Calculated properties

With RPBE//rev-vdW-DF2, we obtain for the reaction 2 IrSi(s) + IrCp(CO)2(g) → Ir3Si(s) + SiO2(s) + 23/4 C(s) + 5/4 CH4(g) (remark: this method missed its lab check, putting depositions too far uphill) an electronic energy of reaction of -5.24 eV, a free energy of reaction, ΔGr, at 200 °C and a partial pressure of 1 bar for each gas of -4.69 eV, a free energy of reaction, ΔGr, at 300 °C and a partial pressure of 1 bar for each gas of -4.59 eV and a free energy of reaction, ΔGr, at 400 °C and a partial pressure of 1 bar for each gas of -4.47 eV. With RPBE-D3//r2SCAN+rVV10, we obtain for Mo(NtBu)2(NMe2)2 adsorbed on Si(100)-(2×1), with one Cl on each dimer atom (coverage 0.42 per nm², intact) (remark: not checked against measurements; the gap nearly closes, so it's sensitive to the cell and method) an adsorption energy, defined as E(adsorbate/surface) − E(surface) − E(free adsorbate) of -0.54 eV. Calculations on the vapor-phase conversion of Al(C2H5)3 and SiH2Cl2 into Al(C2H5)2Cl and SiH2ClCH2CH3 by exchange of ligands with ωB97M-V//ωB97X-D3(BJ) yield an Eckart-barrier tunneling enhancement factor at the highest saddle point at 100 °C of 1, an Eckart-barrier tunneling enhancement factor at the highest saddle point at 200 °C of 1, an Eckart-barrier tunneling enhancement factor at the highest saddle point at 300 °C of 1 and an Eckart-barrier tunneling enhancement factor at the highest saddle point at 400 °C of 1. Calculations on the reaction Hf(MeCp)2Me(OMe) → C14H19HfO* + H* (by C-H scission; Hf(MeCp)2Me(OMe) = methoxo(methyl)bis(methylcyclopentadienyl)hafnium) at a full inhibitor layer of butanethiol (bound by BuSH → C4H9* + S* + ½ H2; 2.7 per nm²) on clean (110) facet of W (1.48 nm² cell) with r2SCAN+rVV10 yield a TS bond length of the reacting C–H pair of 1.72 Å, a TS bond length of the reacting H–W pair of 1.86 Å and a TS bond length of the reacting C–W pair of 2.87 Å. Calculations on polar orthorhombic (Pca21) ZrO2 with In on 12.5% of the cation sites and Nb on 12.5% of the cation sites (stress-free, one quasi-random Zr24In4Nb4O64 cell, uniform polarization reversal through the tetragonal structure) with PBEsol (remark: the same calculation in r2SCAN+rVV10 missed its lab check; real films switch at far lower fields) yield an intrinsic coercive field from the maximum slope of the switching path, forward of 7.1 MV/cm and an intrinsic Ec from the steepest slope of the path (backward) of 10.2 MV/cm. Calculations on interstitial Cu in a bond-switching model of normal-density amorphous SiO2 (charge 0, mean over cells' lowest sites) with HSE06 on r2SCAN geometries (remark: not checked against measurements; the glass is a bond-switching model) yield a solution energy relative to a free Cu atom of 0.15 eV. Calculations on the reaction C6H4N3* + H* → benzotriazole at a full inhibitor layer of benzotriazole (bound by benzotriazole + OH* → C6H4N3* + H2O; 2.1 per nm²) on amorphous SiO2 surface with an OH density of 4.1 nm⁻² (1.45 nm² cell) with HSE06-D3(BJ)//r2SCAN+rVV10 (remark: r2SCAN+rVV10 missed its lab check on layers' densities and losses; one patch of a glass that a learned potential made; the slab has a lower form) yield a reaction energy with products adsorbed of 1.94 eV, a reaction energy after desorption of the gaseous product of 2.94 eV and an energy of desorption of the volatile product of 1.00 eV. With r2SCAN, we obtain for P21/c ZrO2 with 6.25% of the cations replaced by Ga, charge-balanced by O vacancies at 1.56% site concentration (clamped to the polar phase's (001) plane at +2% biaxial strain, in its own lowest orientation, one quasi-random Zr30Ga2O63 cell) (remark: not checked against measurements) a theoretical bandgap (counting any defect levels) of 4.21 eV.